Task: estimate the r2SCAN result for SrNi₅B₂ (strontium nickel boride) (Immm, No. 71).
Answer: volume 11.7 Å3/atom

Task: estimate the r2SCAN result for Zr₂Cu₂Al₃ intermetallic (Cmcm, No. 63).
Answer: volume 16.8 Å3/atom

Task: estimate the r2SCAN+rVV10 result for K₄ScPu₃S₈ (potassium scandium plutonium sulfide) (R3̄m, No. 166).
Answer: volume 25.7 Å3/atom

Task: estimate the r2SCAN+rVV10 result for UHfTe₄ (uranium hafnium telluride) (P2/m, No. 10).
Answer: volume 33.9 Å3/atom

Task: estimate the r2SCAN result for YCo₄In₆ intermetallic (C2, No. 5).
Answer: volume 19.6 Å3/atom

Q: What does r2SCAN give for ordered Zr₀.₅Ti₀.₅O₂ (P1, No. 1)?
A: The volume is 11.0 Å3/atom.

Q: What does r2SCAN+rVV10 give for C₁₆H₁₉NO (P1̄, No. 2)?
A: The volume is 8.5 Å3/atom.

Q: What does r2SCAN give for MgNi₂Al₂ intermetallic (P4/mbm, No. 127)?
A: The volume is 13.5 Å3/atom.

Q: What does r2SCAN+U give for Rb₃Ag₂CrF₉ (rubidium silver chromium fluoride) (P3̄m1, No. 164)?
A: The volume is 16.1 Å3/atom.

Q: What does r2SCAN give for Na₃WH₈ (sodium tungsten hydride) (I4̄2m, No. 121)?
A: The volume is 10.4 Å3/atom.

Q: What does r2SCAN+rVV10 give for Cs₆Br₂ClF₃ (C2/m, No. 12)?
A: The volume is 34.3 Å3/atom.

Task: estimate the r2SCAN+U+rVV10 result for Cs2MnCl4 (P21/m).
Answer: volume 33.2 Å3/atom

Q: What does r2SCAN give for Y₂PtAg intermetallic (Pmc2₁, No. 26)?
A: The volume is 23.2 Å3/atom.

Task: estimate the r2SCAN+rVV10 result for La₈Si₃Sb₃ (C2, No. 5).
Answer: volume 30.5 Å3/atom

Task: estimate the r2SCAN+U result for CuGeTeO₆ (C2/c, No. 15).
Answer: volume 10.8 Å3/atom

Task: estimate the r2SCAN+rVV10 result for Na₂PaNp₂Se₆ (sodium protactinium neptunium selenide) (C2/m, No. 12).
Answer: volume 28.7 Å3/atom

Q: What does r2SCAN+rVV10 give for BaCu₂Te₂Se₆ (P1̄, No. 2)?
A: The volume is 27.2 Å3/atom.

Q: What does r2SCAN+U+rVV10 give for In₂VCl₂F₂ (C2/m, No. 12)?
A: The volume is 21.2 Å3/atom.

Task: estimate the r2SCAN result for Li₆CaBr₈ (lithium calcium bromide) (Fm3̄m, No. 225).
Answer: volume 23.1 Å3/atom

Q: What does r2SCAN give for Na2Rh2NpS6 (C2/m)?
A: The volume is 20.6 Å3/atom.

Task: estimate the r2SCAN+U result for NaSrCeBr₆ (sodium strontium cerium bromide) (P3̄1c, No. 163).
Answer: volume 35.5 Å3/atom

Task: estimate the r2SCAN result for CsK2Tl3F6 (C2/m).
Answer: volume 21.9 Å3/atom

Q: What does r2SCAN give for CuSbOS (P4/nmm, No. 129)?
A: The volume is 15.2 Å3/atom.

Q: What does r2SCAN give for Sr₃Pt₂Cu₄ intermetallic (C2/m, No. 12)?
A: The volume is 22.2 Å3/atom.